DFT results

* magnesium zinc oxide Mg$_5$Zn$_2$O$_7$ (P$\bar{1}$, triclinic), neutral Zn vacancy, supercell of 28 atoms: DFT (PBE) net μ$_{spin}$ per cell 2 μB, maximum local spin moment 0.263 μB
* BiSnSbTe$_4$ (C2/m, monoclinic), two-dimensional crystal, 2 ML: HSE06@PBE ionization energy 4.91 eV
* rock-salt ZrN(110) (Fm$\bar{3}$m, cubic), 4.8 Å thick film: DFT (PBE) (remark: doubtful: it includes the strain energy of another functional's geometry) surface energy γ 2.72 J m-2
* hafnium zirconium nitride Hf$_3$ZrN$_4$ (Pm$\bar{3}$m, cubic): r2SCAN meta-GGA mean atomic volume 11.6 Å³ per atom
* GeSi$_3$(001) (C2/m, monoclinic), H-terminated 6.7 Å slab: PET-MAD-S 1.6 (machine-learned potential) surface formation energy with respect to the bulk and H$_2$ molecules 0.601 J m-2
* intermetallic CaAl$_2$ (I4$_1$/amd, tetragonal): r2SCAN+D3(BJ) calculated band gap 0.00 eV
* HgPbSTe (R3m): PET-MAD-S 1.6 (machine-learned potential) mean atomic volume 33.1 Å³ per atom
* intermetallic LuZrAu$_4$(100) (C2/m, monoclinic), 8.9 Å thick film: DFT (PBE) calculated band gap 0.00 eV